| Formula | Symmetry | System | Functional | Remark | Result |
|---|---|---|---|---|---|
| Ca3Cu2O5 | Immm | - | r2SCAN+D4 | - | volume 12.0 Å³ per atom |
| ScFeCo2Sb2 | Pmn21 | - | DFT-LDA | - | calculated band gap 0.00 eV |
| Cu2LaSbO2SSe | Imm2 | - | SevenNet-l3i5+D3(BJ) (machine-learned potential) | - | transverse speed of sound in a polycrystal 2.283 km/s; elastic Debye temperature 300.6 K |
| FeNiTe | P-3m1 | - | DFT-LDA | - | volume 16.5 Å³ per atom |
| Au4Ag5 | I4/mmm, No. 139 | (110) face, thickness t = 6.1 Å | DFT (PBEsol) | doubtful: the k-mesh, or the interpolation on it, may be too coarse | density of states within about 0.2 eV of the Fermi level 0.319 states/eV per atom |
| HfGeTe | - | (100) film, ~10 Å thick, outermost Ge replaced by Sn | HSEsol+SOC | - | calculated band gap 0.00 eV |
| Ni4AlGe | Pmc21 | neutral Ni vacancy (next to 3 Al, 2 Ge and 8 Ni), 24-atom cell | HSE06 hybrid DFT | - | density of states within about 0.4 eV of the Fermi level 0.305 states/eV per atom |
| TaW3Mo3N7 | Cm, No. 8 | V(W) (q = 0) (site 2 of 3), simulation box of 42 atoms | HSE06 hybrid DFT | - | density of states within about 0.4 eV of the Fermi level 0.347 states/eV per atom |
| Ru2IrCo4 | R3m | - | DFT (PBEsol) | - | lowest optical phonon at the zone centre (negative if imaginary) 60.46 cm⁻¹ |
| HfTa3Pt4Si4 | Pm, No. 6 | - | r2SCAN+SOC | - | volume 15.2 Å³ per atom |
| Pb2HgO2Cl2 | C2/m, No. 12 | (110) face, thickness t = 11.0 Å | HSE06 hybrid DFT | - | calculated band gap 3.70 eV |
| Mg3ZnSi2O8 | P-3m1 | Ge substituting for Si, 1 in 6 | PBEsol+D3 | - | calculated widest gap near the Fermi level 3.946 eV; calculated gap between filled and empty levels 3.946 eV |